Q: What does r2SCAN+rVV10 give for PaBr4 [I41/amd, no. 141]?
A: The average Bader volume per Pa atom is 20.0 Å3 and the average Bader volume per Br atom is 34.0 Å3.

Task: estimate the r2SCAN result for Zn2In3Ga4 [C2/m].
Answer: average Bader volume per Zn atom 17.9 Å3, average Bader volume per In atom 23.2 Å3 and average Bader volume per Ga atom 20.0 Å3

Task: estimate the r2SCAN result for Zr4Ti2C3Sb3 [C2/c].
Answer: average Bader volume per Zr atom 13.6 Å3, average Bader volume per Ti atom 10.2 Å3, average Bader volume per C atom 15.1 Å3 and average Bader volume per Sb atom 28.0 Å3

Q: What does r2SCAN give for EuPdAl4Si2 [P4/mmm, no. 123]?
A: The average Bader volume per Eu atom is 19.4 Å3, the average Bader volume per Pd atom is 35.4 Å3, the average Bader volume per Al atom is 8.6 Å3 and the average Bader volume per Si atom is 28.0 Å3.